Calculated properties

DFT (r2SCAN) gives germanium arsenide(100) (I4mm) (9.3 Å film) (remark: doubtful) a density of states within about 0.2 eV of the Fermi level of 0.399 states/eV per atom.

DFT-PBE gives molybdenum(111) (Im-3m) (4.6 Å film) (remark: doubtful) a density of states within about 0.2 eV of the Fermi level of 0.694 states/eV per atom.

DFT-PBEsol gives Sn2Si3C2Ge3(11-20) (R3m) (5.6 Å film) a density of states within about 0.2 eV of the Fermi level of 0.331 states/eV per atom.

DFT-PBEsol gives ditantalum silicide (I4/mcm) a density of states within about 0.2 eV of the Fermi level of 0.556 states/eV per atom.

DFT-PBE gives Nb2V2CN3(010) (Cm) (4.6 Å film) a density of states within about 0.2 eV of the Fermi level of 0.627 states/eV per atom.

DFT (LDA) gives a (100) thin film of ordered W0.5Mo0.5Si2 (about 8 Å thick ({001} on the underlying tetragonal axes), with As for the outermost Si) a density of states within about 0.2 eV of the Fermi level of 0.734 states/eV per atom.

DFT-PBE predicts that intermetallic Ni2Cu3(001) (C2/m) (4.0 Å film) (remark: doubtful) has a density of states within about 0.2 eV of the Fermi level of 1.491 states/eV per atom and a spin polarisation near the Fermi level of -66.61 %.

DFT-PBE gives intermetallic CoPtCu(11-20) (P3m1) (4.0 Å film) a density of states within about 0.2 eV of the Fermi level of 1.240 states/eV per atom, a spin polarisation near the Fermi level of -62.06 % and a largest spin moment on one atom of 1.980 μB.

AM05 predicts that face-centered cubic iridium(001) (11.6 Å film) has a density of states within about 0.2 eV of the Fermi level of 0.998 states/eV per atom.

DFT (LDA) predicts that L12 Ni3Fe(111) (Pm-3m) (6.0 Å film) has a density of states within about 0.2 eV of the Fermi level of 1.053 states/eV per atom, a spin polarisation near the Fermi level of -54.55 % and a largest spin moment on one atom of 2.817 μB.

DFT-PBE gives indium(110) (I4/mmm) (9.7 Å film) a density of states within about 0.2 eV of the Fermi level of 0.510 states/eV per atom.

DFT-PBEsol gives Zr2NbN3 (P-3m1) a density of states within about 0.2 eV of the Fermi level of 0.377 states/eV per atom.

DFT-PBEsol predicts that a (110) thin film of intermetallic Au2Al (about 9 Å thick, with Hf for the outermost Al) has a density of states within about 0.2 eV of the Fermi level of 0.433 states/eV per atom.

optB86b-vdW predicts that a sheet of 1T-TiTe2 (P-3m1) (2 layers) has a density of states within about 0.2 eV of the Fermi level of 0.471 states/eV per atom.

DFT (LDA) predicts that a (11-20) thin film of molybdenum monocarbide (about 7 Å thick, with Si for the outermost C) has a density of states within about 0.2 eV of the Fermi level of 0.609 states/eV per atom.

DFT-PBEsol predicts that a (010)-oriented surface of WNbO4 (tungsten niobium oxide) (Cmmm) (3.5 Å film) has a density of states within about 0.2 eV of the Fermi level of 0.536 states/eV per atom.

DFT-PBE gives omega-phase titanium a density of states within about 0.2 eV of the Fermi level of 0.984 states/eV per atom and a mean Fermi velocity of 2.218 10⁵ m/s.

DFT-PBEsol gives a (001) film of NiSi (about 11 Å thick) a density of states within about 0.2 eV of the Fermi level of 0.405 states/eV per atom.

PW91 gives vanadium-gallium(010) (Cmmm) (4.2 Å film) a density of states within about 0.2 eV of the Fermi level of 1.107 states/eV per atom.

DFT-PBE gives a (001) thin film of calcium monosilicide (about 10 Å thick, with Ba for the outermost Ca) (remark: doubtful) a density of states within about 0.2 eV of the Fermi level of 0.334 states/eV per atom.

DFT (LDA) predicts that a (100) film of SnSb (about 9 Å thick, with Al for the outermost Sn) has a density of states within about 0.2 eV of the Fermi level of 0.572 states/eV per atom.

DFT-PBE gives ordered Ge0.5Sn0.5C(11-20) (R3m) (3.4 Å film) a density of states within about 0.2 eV of the Fermi level of 0.402 states/eV per atom.

DFT-PBE gives intermetallic PdNiAl3(11-20) (P3m1) (6.1 Å film) a density of states within about 0.2 eV of the Fermi level of 0.435 states/eV per atom.

revPBE+D3(BJ) predicts that intermetallic Cu3Ga (P63/mmc) has a density of states within about 0.2 eV of the Fermi level of 0.296 states/eV per atom.